According to RPBE//rev-vdW-DF2, the reaction Al(CH3)3* → Al(CH3)2* + CH3* on Al-terminated RuAl(100) precovered with 2.5 (EtCp) per nm² (1.61 nm² of surface per periodic cell) (remark: the layer rearranges into a higher form than its reference, and a lower one may exist; an adsorbed state may be short-lived; the barrier may be far too high, as the path may not begin at the reactant's lowest pose; the saddle has no imaginary mode on a rigid slab; the search may have missed a lower arrangement of the layer) has an activation energy of the reverse reaction from the separately adsorbed products of 0.09 eV.

According to finite-field PBEsol, those unreacted O-H bonds that were held in place (16 per cell) around the step O-H* + RuCp2 → O-Ru(C5H5)* + CpH on hydroxylated α-Al2O3(0001), with 15.3 bridging OH per nm² (1.4 nm² cell) (remark: not checked against measurements; the product may have lower forms; each bond is taken as a local mode) has a total IR intensity of their stretching modes after the reaction step (electric field normal to the surface) of 85 km/mol.

At the r2SCAN level, O_i near the a-SiO₂/a-InGaZnO₄ interface (4.7 Å into the amorphous InGaZnO4 from interface 1, bonded to 1 In + 1 O + 1 Zn at charge +2, bonded to 1 Ga + 1 In + 1 Zn at charge -2, Fermi level at the VBM of amorphous InGaZnO4, against O2 molecules) (remark: one site in one model; not checked against measurements) shows a formation energy (q = 0) of 0.88 eV.

According to r2SCAN, an In atom (bonded to 6 O; 3.81 Å from the defect) at interstitial H (charge -1; as H on metal; nearest metals Ga at 1.8 Å, In at 2.0 Å, In at 2.7 Å, Ga at 3.2 Å and In at 3.4 Å) in indium gallium oxide (amorphous, 1 In per 2 Ga) (remark: not checked against measurements; a learned potential made the glass; usually not the lowest form at this charge; without the cell's charged background, about 0.2 eV higher per unit of positive charge; with the core hole its sign may differ) has an In 1s binding energy shift in the initial-state approximation, relative to the In mean in the pristine film of -0.82 eV and an In 1s binding energy shift in the initial-state approximation, relative to the same atom without the defect of -0.11 eV.